At the DFT-PBEsol level, In4 cluster on Rh(111) (most stable cluster geometry obtained, surface reaction not included) (remark: the same calculation in r2SCAN+rVV10 missed its lab check) shows a binding energy per atom against isolated adatoms (positive if bound) of 0.09 eV, an energy to detach one atom as an isolated adatom of 0.14 eV, a binding energy per atom against free atoms (positive if bound) of 3.79 eV and an energy to split into adsorbed clusters of 2 and 2 atoms of 0.23 eV.